Simulation summary

According to hybrid DFT (HSE06), the oxygen self-interstitial in monoclinic gallium sesquioxide (charge -1, spin 1/2, about Ci symmetry, nucleus: O with 3 Ga at 1.81 to 1.95 Å, 4.59 Å from the atom with the most spin, mean of 2 alike) (remark: this charge is never the stable one) has a principal ¹⁷O hyperfine value (smallest in size) of -5.50 MHz, a principal ¹⁷O hyperfine value (middle in size) of -5.55 MHz, a principal ¹⁷O hyperfine value (largest in size) of -10.6 MHz and a core-polarization part of the isotropic ¹⁷O hyperfine coupling of 1.17 MHz.
At the scalar-relativistic r2SCAN level, an isolated pair of neutral Al and Ta atoms (lowest electronic state found, spin-unrestricted) shows an expectation value of S² (0.25 Å apart) of 2.04, an expectation value of S² (0.3 Å apart) of 2.04, an expectation value of S² (0.35 Å apart) of 2.02, an expectation value of S² (0.4 Å apart) of 2.02, an expectation value of S² (0.45 Å apart) of 2.00 and an expectation value of S² (0.5 Å apart) of 6.00.
At the ωB97M-V//ωB97X-D3(BJ) level, the gas-phase fragmentation [CH$_2$FCl]⁻ (weakly associated fragments) → [CH$_2$Cl]⁻ + F (remark: not checked against measurements) shows a dissociation energy at 0 K of 4.33 eV.
At the HSE06 ΔSCF on r2SCAN geometries level, an In atom (neighbours O at 2.11, 2.16, 2.17, 2.17 and 2.23 Å; H at 2.00 Å; nearest metal In at 3.19 Å; 2.0 Å from the defect) at an O vacancy holding two H (charge 0; as two H on metals; the missing O was bonded to 4 In; nearest metals In at 2.1 Å, In at 2.2 Å, In at 2.3 Å, In at 2.3 Å and In at 3.4 Å) in a-In–Ga–Zn–O with cation ratio In:Ga:Zn = 10:1:1 (remark: not checked against measurements; a learned potential made the glass) shows a core-level In 3d binding-energy shift (relative to its element's mean in the defect-free film) of 0.03 eV.
At the B3LYP-D4/C-PCM with no outer waters level, [MoCl$_3$(H$_2$O)$_3$] in water (spin-3/2 octahedral complex) shows a O-H bond length of the most positive H of 0.973 Å, a zero-point energy of 202.8 kJ/mol and a coordination number of Mo of 6.
At the rev-vdW-DF2 with HSE06 band edges level, nickel in an interstitial position in alpha-aluminium trifluoride (R$\bar{3}$c, #167) (atoms exchanged with reservoirs of the pure elements) (remark: a lower state may be missing; not checked against measurements) shows a formation energy with Fermi level in mid gap of 3.60 eV and a most stable charge with Fermi level in mid gap of 1 e.
At the DFT (r2SCAN) level, the polar Pca2₁ phase of Hf$_{0.5}$Zr$_{0.5}$O$_2$ with 12.5 cat.% In and 12.5 cat.% Nb (unstressed, a single quasi-random Hf$_{12}$Zr$_{12}$In$_4$Nb$_4$O$_{64}$ supercell, uniform P reversal in which polar and spacer layers trade places) (remark: the same calculation in r2SCAN+rVV10 missed its lab check; another path to the same state is lower; real films switch at far lower fields) shows an intrinsic coercive field from the path's steepest slope (forward) of 14.0 MV/cm and an intrinsic coercive field from the path's steepest slope (backward) of 11.4 MV/cm.
According to HSE06 on r2SCAN+rVV10 geometries, a substrate-free Hf$_{0.5}$Zr$_{0.5}$O$_2$ film 4 cation layers thick, cut parallel to the (001) plane of the monoclinic P21/c crystal (alternating Hf and Zr planes, bare surfaces) (remark: not checked against measurements; the k-mesh can miss a band edge) has an ionisation energy (face with the higher vacuum level) of 8.07 eV, an ionisation energy (face with the lower vacuum level) of 8.02 eV, an electron affinity (face with the higher vacuum level) of 2.98 eV, an electron affinity (face with the lower vacuum level) of 2.94 eV and a calculated band gap (counting any surface states) of 5.08 eV.